Calculated properties

| Compound | Space group | Functional | Bulk modulus [GPa] |
|---|---|---|---|
| Sr10MgRu4O20 | I4/m | r2SCAN | 134 |
| HfNi2Al5 | I4/mmm | r2SCAN | 135 |
| TiFeCo4 | F-43m | r2SCAN | 189 |
| NiRhSe6 | P-1 | r2SCAN | 36 |
| Cs3Re3S4I4 | Fm-3m | r²SCAN+rVV10 | 12 |
| KNbSi2O7 | P4bm | r2SCAN | 108 |
| NbSiSe | P4/nmm | r²SCAN+rVV10 | 67 |
| Ca10Sn6F | I-42m | r2SCAN | 38 |
| Mg3Pt2Si4 | C2/m | r2SCAN | 100 |
| Ba2Fe2As4O11 | I4/mcm | r²SCAN+U | 65 |
| ordered LaTe0.75S0.25 | R-3m | r²SCAN+rVV10 | 65 |
| zinc hexafluorogermanate | R-3 | r2SCAN | 36 |